PBEsol on HSE06 geometries gives N(O)–Y(Zr) in monoclinic zirconia (charge +3, spin 1/2, on the O site with 3 Zr at a mean 2.09 Å, about C1 symmetry, nucleus: Zr with 7 O at 2.02 to 2.31 Å and 1 N at 2.62 Å, 2.62 Å from the atom with the most spin) (remark: the isotropic part is numerically unsure by about 3 MHz; the isotropic part lacks core polarization) an isotropic ⁹¹Zr hyperfine coupling a of -13.4 MHz.
r²SCAN on HSE06 geometries predicts that N(O)–Sc(Hf) in HZO (HfZrO₄) [Pc, no. 7] (polar orthorhombic phase, Hf and Zr in alternate (001) planes, charge +1, spin 1/2, on the O site with 2 Hf and 1 Zr at a mean 2.11 Å, about C1 symmetry, nucleus: Zr with 6 O at 2.04 to 2.24 Å and 1 N at 2.21 Å, 2.21 Å from the atom with the most spin) (remark: the isotropic part is numerically unsure by about 3 MHz; the isotropic part lacks core polarization; in a test radical the isotropic part was over 25% off the all-electron value) has an isotropic ⁹¹Zr hyperfine coupling a of 9.19 MHz.